Relaxed structures from a DFT study of C substituting for Si at the coincidence interface of tetragonal MoSi2(110) with TiN(001)

They can include metastable forms and reference structures, such as a clean host or a free molecule. Learned potentials proposed many of the starting structures, and made any amorphous part.

A slab (CMo36N48Si71Ti48), relaxed in r2SCAN with the first 42 atoms held:
204
Lattice="9.0347 0 0 -2.2909 11.755 0 0 0 33.37" pbc="T T F"
N 0.235 2.967 12.846
N 6.382 5.885 12.843
N 3.549 8.816 12.843
N 0.661 11.734 12.846
Ti 1.741 4.432 12.917
N 0.354 5.9 12.868
N 3.402 5.889 12.88
Ti 1.939 7.334 12.92
Ti -1.043 7.367 12.92
N 0.542 8.801 12.868
N 6.528 8.812 12.88
Ti -0.845 10.269 12.917
Ti 4.832 4.366 12.992
Ti 7.868 4.489 12.969
Ti 2.062 10.212 12.969
Ti 5.098 10.335 12.992
Ti 4.453 1.366 13.128
Ti 7.769 1.58 13.128
N 3.169 2.985 13.073
N 6.285 2.974 13.062
N -2.274 11.716 13.073
N 3.646 11.727 13.062
Ti 4.965 7.35 13.192
Ti 1.593 1.473 13.319
Si 2.808 0.728 15.532
Si 0.379 2.218 15.532
Mo 2.753 3.388 15.46
Mo 7.155 3.435 15.546
Si 0.463 4.778 15.491
Si 2.681 6.053 15.543
Si 7.25 8.648 15.543
Si 0.433 9.923 15.491
Mo -1.858 11.313 15.46
Mo 2.775 11.266 15.546
Si 4.943 4.86 15.604
Si 7.207 6.079 15.554
Si 2.724 8.622 15.554
Si 4.988 9.841 15.604
Si 7.232 0.849 15.675
Si 4.99 2.097 15.675
Mo 0.448 7.35 15.706
Mo 4.965 7.35 15.801
N 1.593 1.473 6.526
N 1.776 4.408 6.538
N 4.787 4.405 6.546
N 7.796 4.406 6.53
N -1.058 7.349 6.526
N 1.954 7.351 6.526
N 4.965 7.35 6.494
N -0.881 10.293 6.538
N 2.135 10.295 6.53
N 5.143 10.296 6.546
N 4.609 1.474 6.563
N 7.612 1.472 6.563
Ti 3.01 0.012 6.715
Ti 6.024 0.009 6.737
Ti 9.03 0.007 6.733
Ti 0.176 2.934 6.715
Ti 3.191 2.939 6.733
Ti 6.197 2.937 6.737
Ti 0.357 5.873 6.689
Ti 3.375 5.879 6.695
Ti 6.377 5.875 6.691
Ti 0.538 8.828 6.689
Ti 3.553 8.826 6.691
Ti 6.555 8.822 6.695
N -0.002 0.009 8.731
N 3.007 0.005 8.704
N 6.019 0.007 8.74
Ti 1.593 1.473 8.709
N 0.179 2.941 8.704
N 3.188 2.937 8.731
N 6.202 2.939 8.74
Ti 1.784 4.413 8.734
Ti 4.787 4.408 8.745
Ti 7.793 4.405 8.714
N 0.357 5.878 8.665
N 3.376 5.879 8.685
N 6.379 5.879 8.68
Ti 1.952 7.344 8.713
Ti -1.057 7.357 8.713
Ti 4.965 7.35 8.668
N 0.538 8.823 8.665
N 3.551 8.822 8.68
N 6.554 8.821 8.685
Ti -0.888 10.287 8.734
Ti 2.137 10.295 8.713
Ti 5.143 10.293 8.745
Ti 4.612 1.475 8.763
Ti 7.609 1.471 8.763
Ti 0.01 0.03 10.844
Ti 3.002 0.033 10.815
Ti 0.184 2.913 10.815
Ti 3.177 2.916 10.844
Ti 0.353 5.874 10.782
Ti 3.423 5.909 10.82
Ti 6.372 5.891 10.813
N 1.954 7.344 10.835
N -1.058 7.357 10.835
N 4.965 7.35 10.835
Ti 0.542 8.827 10.782
Ti 3.558 8.809 10.813
Ti 6.507 8.791 10.821
Ti 5.998 0.01 10.877
N 1.593 1.473 10.878
N 4.605 1.479 10.937
N 7.616 1.467 10.937
Ti 6.223 2.936 10.877
N 1.788 4.414 10.852
N 4.79 4.394 10.89
N 7.801 4.409 10.863
N -0.892 10.286 10.852
N 2.129 10.291 10.863
N 5.14 10.307 10.889
Si 6.106 0.144 17.828
Si 1.582 0.163 17.768
Mo 3.839 1.462 17.797
Mo 8.381 1.488 17.796
Si 1.605 2.784 17.767
Si 6.114 2.803 17.826
Si -0.691 4.097 17.778
Si 3.816 4.075 17.78
Mo 1.578 5.362 17.832
Si -0.675 6.699 17.823
Si 1.573 8.001 17.825
Mo -0.68 9.338 17.83
Si 1.588 10.604 17.779
Si 6.115 10.626 17.778
Mo 6.101 5.363 17.861
Si 3.819 6.7 17.875
Si 6.109 7.999 17.875
Mo 3.829 9.338 17.86
Si 2.731 0.82 20.08
Si 7.253 0.828 20.08
Si 0.456 2.123 20.077
Si 4.965 2.117 20.081
Mo 2.711 3.429 20.076
Mo 7.238 3.422 20.075
Si 0.461 4.739 20.073
Si 4.972 4.745 20.087
Si 2.697 6.035 20.11
Si 7.215 6.042 20.093
Mo 0.453 7.341 20.094
Mo 4.963 7.348 20.113
Si 2.716 8.659 20.099
Si 7.238 8.668 20.095
Si 0.438 9.961 20.076
Si 4.956 9.96 20.083
Mo -1.821 11.28 20.066
Mo 2.691 11.28 20.075
Si 1.594 0.157 22.338
Si 6.11 0.161 22.344
Mo 3.85 1.473 22.333
Mo 8.367 1.476 22.331
Si 1.599 2.771 22.332
Si 6.104 2.781 22.342
Si -0.7 4.074 22.315
Si 3.842 4.083 22.35
Mo 6.104 5.388 22.332
Si -0.68 6.712 22.341
Mo -0.677 9.314 22.332
Mo 3.839 9.319 22.332
Si 1.582 10.618 22.346
Si 6.099 10.623 22.341
Mo 1.587 5.393 22.413
Si 3.846 6.704 22.437
Si 1.579 8.009 22.354
Si 6.087 8.007 22.357
Si 2.734 0.827 24.618
Si 7.258 0.827 24.624
Si 0.456 2.095 24.623
Si 4.949 2.124 24.627
Mo 2.711 3.434 24.564
Mo 7.208 3.425 24.584
Si 0.324 4.654 24.559
Si 4.958 4.796 24.635
C 2.015 5.647 24.58
Si 7.211 6.056 24.628
Mo 0.461 7.347 24.561
Mo 5.034 7.394 24.609
Si 2.75 8.624 24.633
Si 7.236 8.656 24.628
Si 0.439 9.94 24.623
Si 4.952 9.964 24.627
Mo -1.813 11.268 24.572
Mo 2.7 11.265 24.581
Mo 1.642 5.423 26.534
Si 1.573 0.153 26.842
Mo 3.842 1.482 26.768
Mo 8.378 1.479 26.77
Si 3.832 4.08 26.847
Mo 6.143 5.391 26.782
Si 1.559 8.001 26.841
Mo -0.675 9.304 26.775
Mo 3.84 9.341 26.785
Si 6.085 0.171 26.857
Si 1.631 2.83 26.862
Si 6.136 2.795 26.867
Si -0.664 4.086 26.885
Si -0.597 6.7 26.858
Si 3.93 6.735 26.866
Si 6.08 8.012 26.888
Si 1.6 10.632 26.857
Si 6.129 10.638 26.851

A slab (CMo36N48Si71Ti48), relaxed in r2SCAN with the first 42 atoms held:
204
Lattice="9.0347 0 0 -2.2909 11.755 0 0 0 33.37" pbc="T T F"
N 0.235 2.967 12.846
N 6.382 5.885 12.843
N 3.549 8.816 12.843
N 0.661 11.734 12.846
Ti 1.741 4.432 12.917
N 0.354 5.9 12.868
N 3.402 5.889 12.88
Ti 1.939 7.334 12.92
Ti -1.043 7.367 12.92
N 0.542 8.801 12.868
N 6.528 8.812 12.88
Ti -0.845 10.269 12.917
Ti 4.832 4.366 12.992
Ti 7.868 4.489 12.969
Ti 2.062 10.212 12.969
Ti 5.098 10.335 12.992
Ti 4.453 1.366 13.128
Ti 7.769 1.58 13.128
N 3.169 2.985 13.073
N 6.285 2.974 13.062
N -2.274 11.716 13.073
N 3.646 11.727 13.062
Ti 4.965 7.35 13.192
Ti 1.593 1.473 13.319
Si 2.808 0.728 15.532
Si 0.379 2.218 15.532
Mo 2.753 3.388 15.46
Mo 7.155 3.435 15.546
Si 0.463 4.778 15.491
Si 2.681 6.053 15.543
Si 7.25 8.648 15.543
Si 0.433 9.923 15.491
Mo -1.858 11.313 15.46
Mo 2.775 11.266 15.546
Si 4.943 4.86 15.604
Si 7.207 6.079 15.554
Si 2.724 8.622 15.554
Si 4.988 9.841 15.604
Si 7.232 0.849 15.675
Si 4.99 2.097 15.675
Mo 0.448 7.35 15.706
Mo 4.965 7.35 15.801
C 7.804 4.426 5.444
N 1.593 1.472 6.522
N -1.057 7.363 6.547
N 1.944 7.351 6.52
N 4.966 7.35 6.493
N -0.878 10.293 6.539
N 2.136 10.294 6.53
N 5.142 10.297 6.544
N 4.618 1.474 6.554
N 7.614 1.466 6.581
Ti 0.225 2.904 6.622
N 1.785 4.408 6.553
N 4.781 4.407 6.561
Ti 0.4 5.913 6.614
Ti 6.334 5.905 6.592
Ti 3.018 0.014 6.717
Ti 6.033 0.002 6.736
Ti 6.148 2.894 6.664
Ti 3.199 2.951 6.732
Ti 3.367 5.868 6.697
Ti 0.531 8.834 6.689
Ti 3.55 8.828 6.691
Ti 6.565 8.834 6.695
Ti 6.729 11.75 6.732
N 7.794 4.405 6.762
N -0.002 0.009 8.729
N 3.01 0.001 8.707
N 6.023 0.01 8.74
Ti 1.601 1.466 8.713
N 0.186 2.937 8.684
N 3.191 2.94 8.727
N 6.196 2.932 8.721
Ti 1.766 4.407 8.735
Ti 4.801 4.412 8.746
Ti 7.796 4.412 8.668
N 0.368 5.888 8.652
N 3.375 5.878 8.683
N 6.372 5.883 8.663
Ti -1.064 7.341 8.708
Ti 1.96 7.355 8.723
Ti 4.965 7.359 8.67
N 0.537 8.822 8.665
N 3.551 8.825 8.68
N 6.558 8.823 8.683
Ti -0.884 10.291 8.736
Ti 2.139 10.299 8.71
Ti 5.138 10.289 8.748
Ti 4.608 1.466 8.773
Ti 7.614 1.483 8.755
Ti 0.005 0.023 10.843
Ti 3.007 0.035 10.81
Ti 0.188 2.902 10.842
Ti 3.187 2.927 10.839
N 7.802 4.409 10.84
Ti 0.363 5.879 10.803
Ti 3.419 5.904 10.814
Ti 6.364 5.895 10.842
N 1.952 7.344 10.834
N 4.97 7.348 10.827
N -1.061 7.354 10.834
Ti 0.532 8.821 10.781
Ti 3.553 8.807 10.808
Ti 6.512 8.797 10.819
Ti 6.011 0.02 10.875
N 1.592 1.476 10.868
N 4.608 1.48 10.934
N 7.621 1.469 10.937
Ti 6.22 2.934 10.907
N 1.785 4.413 10.851
N 4.796 4.397 10.89
N -0.891 10.286 10.852
N 2.13 10.292 10.867
N 5.139 10.306 10.89
Si 6.106 0.145 17.831
Si 1.581 0.164 17.773
Mo 3.839 1.459 17.796
Mo 8.381 1.487 17.796
Si 1.603 2.781 17.774
Si 6.114 2.8 17.833
Si -0.692 4.095 17.78
Si 3.815 4.072 17.78
Mo 1.576 5.361 17.827
Si -0.677 6.697 17.825
Si 1.571 8.002 17.824
Mo -0.682 9.34 17.826
Si 1.586 10.606 17.782
Si 6.114 10.628 17.781
Mo 6.101 5.362 17.857
Si 3.817 6.699 17.87
Si 6.112 8.001 17.871
Mo 3.828 9.338 17.857
Si 2.73 0.821 20.09
Si 7.253 0.829 20.092
Si 0.453 2.124 20.09
Si 4.966 2.117 20.089
Mo 2.715 3.419 20.07
Mo 7.237 3.421 20.075
Si 0.457 4.736 20.08
Si 4.974 4.739 20.086
Si 2.691 6.031 20.092
Si 7.215 6.037 20.096
Mo 0.445 7.351 20.085
Mo 4.963 7.352 20.096
Si 2.712 8.662 20.093
Si 7.237 8.669 20.094
Si 0.434 9.963 20.079
Si 4.954 9.961 20.083
Mo -1.821 11.278 20.069
Mo 2.69 11.279 20.079
Mo 8.372 1.462 22.337
Si 1.594 2.782 22.347
Si 6.114 2.781 22.347
Mo 1.579 5.392 22.328
Mo 6.09 5.393 22.335
Si -0.678 6.699 22.346
Si 3.845 6.696 22.348
Si 1.566 8.001 22.346
Mo -0.687 9.313 22.337
Mo 3.832 9.313 22.336
Si 1.575 10.622 22.35
Si 6.094 10.626 22.349
Si 1.589 0.164 22.353
Si 6.109 0.166 22.361
Mo 3.855 1.474 22.35
Si -0.689 4.075 22.368
Si 3.836 4.079 22.356
Si 6.086 8 22.35
Mo 7.262 3.447 24.543
Si 2.75 0.839 24.645
Si 0.442 2.119 24.643
Mo 2.704 3.441 24.58
Si 0.46 4.747 24.615
Si 2.697 6.037 24.608
Si 7.204 6.024 24.631
Mo 4.965 7.343 24.577
Mo 0.44 7.361 24.577
Si 2.712 8.661 24.615
Si 7.231 8.665 24.627
Si 0.424 9.963 24.637
Si 4.946 9.953 24.623
Mo -1.819 11.268 24.589
Mo 2.696 11.251 24.589
Si 7.238 0.855 24.67
Si 4.982 2.128 24.676
Si 4.999 4.709 24.66
Si 1.574 0.209 26.836
Mo 3.863 1.49 26.801
Mo 8.355 1.462 26.812
Si -0.697 4.067 26.818
Mo 1.56 5.415 26.752
Mo 6.078 5.359 26.806
Si -0.662 6.715 26.84
Si 3.834 6.69 26.832
Si 6.067 7.924 26.837
Si 1.542 7.986 26.84
Mo -0.703 9.326 26.785
Mo 3.84 9.267 26.764
Si 6.082 10.611 26.843
Si 6.095 0.102 26.896
Si 1.596 2.839 26.86
Si 3.78 4.099 26.88
Si 1.612 10.617 26.863

A slab (CMo36N48Si71Ti48), relaxed in r2SCAN with the first 42 atoms held:
204
Lattice="9.0347 0 0 -2.2909 11.755 0 0 0 33.37" pbc="T T F"
N 0.235 2.967 12.846
N 6.382 5.885 12.843
N 3.549 8.816 12.843
N 0.661 11.734 12.846
Ti 1.741 4.432 12.917
N 0.354 5.9 12.868
N 3.402 5.889 12.88
Ti 1.939 7.334 12.92
Ti -1.043 7.367 12.92
N 0.542 8.801 12.868
N 6.528 8.812 12.88
Ti -0.845 10.269 12.917
Ti 4.832 4.366 12.992
Ti 7.868 4.489 12.969
Ti 2.062 10.212 12.969
Ti 5.098 10.335 12.992
Ti 4.453 1.366 13.128
Ti 7.769 1.58 13.128
N 3.169 2.985 13.073
N 6.285 2.974 13.062
N -2.274 11.716 13.073
N 3.646 11.727 13.062
Ti 4.965 7.35 13.192
Ti 1.593 1.473 13.319
Si 2.808 0.728 15.532
Si 0.379 2.218 15.532
Mo 2.753 3.388 15.46
Mo 7.155 3.435 15.546
Si 0.463 4.778 15.491
Si 2.681 6.053 15.543
Si 7.25 8.648 15.543
Si 0.433 9.923 15.491
Mo -1.858 11.313 15.46
Mo 2.775 11.266 15.546
Si 4.943 4.86 15.604
Si 7.207 6.079 15.554
Si 2.724 8.622 15.554
Si 4.988 9.841 15.604
Si 7.232 0.849 15.675
Si 4.99 2.097 15.675
Mo 0.448 7.35 15.706
Mo 4.965 7.35 15.801
C 7.565 1.44 5.484
N 1.595 1.471 6.538
N 1.765 4.407 6.53
N 4.786 4.403 6.543
N -1.06 7.348 6.526
N 4.961 7.349 6.499
N 1.952 7.351 6.527
N -0.885 10.293 6.539
N 2.141 10.297 6.524
N 4.594 1.475 6.582
Ti 6.145 2.947 6.617
N 7.792 4.413 6.55
N 5.142 10.281 6.569
Ti -2.263 11.734 6.623
Ti 3.693 11.735 6.646
Ti 3.014 0.022 6.718
Ti 3.178 2.926 6.736
Ti 0.224 2.979 6.652
Ti 0.35 5.883 6.69
Ti 3.369 5.877 6.696
Ti 6.387 5.883 6.691
Ti 0.539 8.827 6.69
Ti 3.559 8.823 6.692
Ti 6.542 8.807 6.698
N 7.612 1.473 6.81
N 0.001 0.003 8.714
N 3.006 0.007 8.703
Ti 1.573 1.464 8.708
Ti 7.599 1.464 8.717
N 3.184 2.933 8.73
N 6.192 2.943 8.717
N 0.187 2.95 8.691
Ti 1.79 4.424 8.741
Ti 7.781 4.388 8.709
N 0.354 5.876 8.667
N 3.376 5.882 8.685
N 6.379 5.878 8.679
Ti 1.949 7.343 8.709
Ti 4.957 7.345 8.672
Ti -1.051 7.36 8.715
N 0.538 8.821 8.666
N 3.552 8.823 8.681
N 6.549 8.821 8.685
Ti -0.892 10.285 8.743
Ti 2.132 10.289 8.72
Ti 5.149 10.31 8.745
N 3.717 11.754 8.721
Ti 4.625 1.479 8.771
Ti 4.788 4.408 8.752
Ti 3.005 0.038 10.811
Ti 0.188 2.918 10.829
Ti 3.174 2.911 10.838
Ti 0.345 5.869 10.78
Ti 3.424 5.904 10.813
Ti 6.373 5.892 10.811
N 1.953 7.344 10.838
N 4.964 7.35 10.835
N -1.058 7.358 10.838
Ti 0.542 8.837 10.777
Ti 3.565 8.815 10.81
Ti 6.505 8.788 10.82
N -0.897 10.288 10.848
Ti 0.01 0.025 10.899
Ti 5.988 0.005 10.917
N 1.588 1.471 10.882
N 4.607 1.481 10.941
N 7.615 1.468 10.912
Ti 6.222 2.936 10.934
N 1.783 4.413 10.85
N 4.793 4.393 10.882
N 7.798 4.404 10.863
N 2.13 10.291 10.86
N 5.14 10.308 10.887
Si 6.107 0.145 17.832
Si 1.582 0.163 17.773
Mo 3.84 1.458 17.797
Mo 8.382 1.486 17.797
Si 1.605 2.781 17.774
Si 6.115 2.8 17.832
Si -0.691 4.094 17.78
Si 3.816 4.072 17.78
Mo 1.577 5.36 17.826
Si -0.676 6.697 17.824
Si 1.572 8.002 17.824
Mo -0.681 9.339 17.826
Si 1.587 10.605 17.782
Si 6.115 10.628 17.781
Mo 6.101 5.362 17.857
Si 3.818 6.698 17.871
Si 6.113 8.001 17.871
Mo 3.829 9.339 17.857
Si 2.731 0.82 20.09
Si 7.255 0.828 20.092
Si 0.455 2.123 20.09
Si 4.967 2.116 20.089
Mo 2.716 3.418 20.069
Mo 7.238 3.421 20.075
Si 0.458 4.735 20.08
Si 4.975 4.738 20.086
Si 2.692 6.03 20.093
Si 7.216 6.036 20.096
Mo 0.446 7.35 20.085
Mo 4.964 7.351 20.096
Si 2.713 8.661 20.093
Si 7.239 8.668 20.094
Si 0.435 9.962 20.079
Si 4.955 9.96 20.084
Mo -1.819 11.278 20.069
Mo 2.691 11.278 20.079
Mo 8.374 1.461 22.337
Si 1.596 2.781 22.347
Si 6.115 2.78 22.347
Mo 1.581 5.391 22.328
Mo 6.092 5.392 22.335
Si -0.676 6.698 22.347
Si 3.846 6.695 22.348
Si 1.568 8 22.346
Mo -0.685 9.312 22.337
Mo 3.833 9.312 22.336
Si 1.577 10.621 22.35
Si 6.095 10.625 22.349
Si 1.591 0.163 22.353
Si 6.111 0.165 22.361
Mo 3.856 1.474 22.35
Si -0.687 4.074 22.368
Si 3.838 4.078 22.356
Si 6.087 7.999 22.351
Mo 7.264 3.446 24.543
Si 2.752 0.838 24.645
Si 0.444 2.118 24.643
Mo 2.706 3.44 24.58
Si 0.462 4.746 24.615
Si 2.699 6.035 24.608
Si 7.206 6.023 24.631
Mo 4.966 7.342 24.577
Mo 0.442 7.36 24.577
Si 2.714 8.66 24.615
Si 7.233 8.664 24.628
Si 0.426 9.961 24.637
Si 4.948 9.951 24.623
Mo 2.698 11.25 24.589
Mo -1.817 11.267 24.59
Si 7.24 0.854 24.671
Si 4.984 2.127 24.677
Si 5.001 4.708 24.661
Si 1.576 0.207 26.837
Mo 3.865 1.488 26.801
Mo 8.357 1.46 26.812
Si -0.694 4.066 26.818
Mo 1.562 5.414 26.752
Mo 6.08 5.358 26.807
Si -0.66 6.714 26.841
Si 3.836 6.689 26.832
Si 6.07 7.923 26.837
Si 1.544 7.984 26.841
Mo -0.701 9.325 26.785
Mo 3.842 9.265 26.765
Si 6.085 10.61 26.843
Si 6.097 0.101 26.895
Si 1.598 2.838 26.86
Si 3.782 4.098 26.88
Si 1.614 10.616 26.863
